First-principles data

orthorhombic Ca4Cl5Sb in Immm | GGA-PBEsol | shear sound speed (polycrystalline) 2.117 km s⁻¹ | Debye temperature from elastic constants 235.0 K
monoclinic Br3Cl2H3ILi3 in Cm | PET-OMat-S (machine-learned potential) | shear sound speed (polycrystalline) 1.362 km s⁻¹ | Debye temperature from elastic constants 154.0 K
monoclinic Ga2S2Te in Cc | LDA | shear sound speed (polycrystalline) 2.099 km s⁻¹ | Debye temperature from elastic constants 239.7 K
tetragonal CaGd2InS in P4/mmm | GGA-PBEsol (remark: not the ground state) | shear sound speed (polycrystalline) 2.406 km s⁻¹ | Debye temperature from elastic constants 261.7 K
triclinic GePb3Sn2Te6 in P1 | r²SCAN | shear sound speed (polycrystalline) 1.581 km s⁻¹ | Debye temperature from elastic constants 161.8 K
monoclinic AlIn3P2Sb2 in Pm | GGA-PBEsol | shear sound speed (polycrystalline) 2.342 km s⁻¹ | Debye temperature from elastic constants 255.9 K
monoclinic Ag2Ba2Lu2S5Se in Cm | GGA-PBEsol | shear sound speed (polycrystalline) 2.186 km s⁻¹ | Debye temperature from elastic constants 253.5 K
ReNiB2 in Amm2 | GGA-PBEsol | shear sound speed (polycrystalline) 3.296 km s⁻¹ | Debye temperature from elastic constants 528.9 K
KAlSeTe in I212121 | GGA-PBEsol | shear sound speed (polycrystalline) 1.479 km s⁻¹ | Debye temperature from elastic constants 156.1 K
monoclinic CdSeTe5Zn5 in Cm | PET-MAD-S 1.6 (machine-learned potential) | shear sound speed (polycrystalline) 1.978 km s⁻¹ | Debye temperature from elastic constants 215.1 K
orthorhombic Hf2IrO8Ta in Cmm2 | GGA-PBEsol | shear sound speed (polycrystalline) 2.845 km s⁻¹ | Debye temperature from elastic constants 417.5 K
monoclinic Ga7Sc4Si in Cm | PET-OMAD-S (machine-learned potential) | shear sound speed (polycrystalline) 2.186 km s⁻¹ | Debye temperature from elastic constants 281.3 K
monoclinic CdHg2SeTe3Zn in Cm | Stillinger-Weber (force field) | shear sound speed (polycrystalline) 1.616 km s⁻¹ | Debye temperature from elastic constants 172.0 K
tetragonal InMg2Pd in P4/mmm | GGA-PBEsol | shear sound speed (polycrystalline) 1.993 km s⁻¹ | Debye temperature from elastic constants 253.4 K
tetragonal B2GaN2P in I-4m2 | GGA-PBEsol | shear sound speed (polycrystalline) 6.144 km s⁻¹ | Debye temperature from elastic constants 951.5 K
monoclinic HgMgO3Zn in P2/m | CAM-B3LYP+SOC | shear sound speed (polycrystalline) 2.097 km s⁻¹ | Debye temperature from elastic constants 308.4 K
monoclinic O12Se3Te in P2 | MACE-MPA-0 (machine-learned potential) | shear sound speed (polycrystalline) 2.886 km s⁻¹ | Debye temperature from elastic constants 416.5 K
triclinic Cd5SSe2Te2 in P1 | PET-OMAD-S (machine-learned potential) | shear sound speed (polycrystalline) 1.593 km s⁻¹ | Debye temperature from elastic constants 172.6 K
monoclinic NbPt2Ta in C2/m | PET-OMAD-S (machine-learned potential) | shear sound speed (polycrystalline) 2.449 km s⁻¹ | Debye temperature from elastic constants 324.1 K
orthorhombic MgNOSc in Pmma | GGA-PBEsol | shear sound speed (polycrystalline) 4.299 km s⁻¹ | Debye temperature from elastic constants 621.0 K
orthorhombic barium tetrafluorostannate in Amm2 | GGA-PBEsol | shear sound speed (polycrystalline) 1.892 km s⁻¹ | Debye temperature from elastic constants 238.0 K
orthorhombic BaCaFeO5Sr in Imm2 | GGA-PBEsol (remark: doubtful) | shear sound speed (polycrystalline) 3.376 km s⁻¹ | Debye temperature from elastic constants 470.0 K
tetragonal CdMgP4Sn2 in I-4 | PET-OMAD-S (machine-learned potential) | shear sound speed (polycrystalline) 2.606 km s⁻¹ | Debye temperature from elastic constants 296.5 K
monoclinic As2Ca3La3PS3 in Cm | PET-MAD-S 1.6 (machine-learned potential) | shear sound speed (polycrystalline) 2.958 km s⁻¹ | Debye temperature from elastic constants 326.9 K
tetragonal Al3As4In2P in I-4m2 | GGA-PBEsol | shear sound speed (polycrystalline) 2.796 km s⁻¹ | Debye temperature from elastic constants 320.5 K
orthorhombic MoTa4W in Cmmm | PET-OMat-S (machine-learned potential) | shear sound speed (polycrystalline) 1.814 km s⁻¹ | Debye temperature from elastic constants 235.3 K
Gd3KNa2S6 in C2/m | GGA-PBEsol | shear sound speed (polycrystalline) 2.550 km s⁻¹ | Debye temperature from elastic constants 292.9 K
cubic NiPtTa6 in Pm-3 | EAM (force field) | shear sound speed (polycrystalline) 1.633 km s⁻¹ | Debye temperature from elastic constants 211.6 K
Pt8PdAu3 in C2/m | MACE-MPA-0 (machine-learned potential) | shear sound speed (polycrystalline) 1.534 km s⁻¹ | Debye temperature from elastic constants 204.0 K
K2Cd2OSe2 in C2/m | GGA-PBEsol | shear sound speed (polycrystalline) 1.709 km s⁻¹ | Debye temperature from elastic constants 194.6 K
hexagonal AlB8Sc3 in P6/mmm | r²SCAN | shear sound speed (polycrystalline) 7.205 km s⁻¹ | Debye temperature from elastic constants 1107 K
monoclinic MgSe2Te2Zn3 in Pm | GGA-PBEsol | shear sound speed (polycrystalline) 2.075 km s⁻¹ | Debye temperature from elastic constants 233.0 K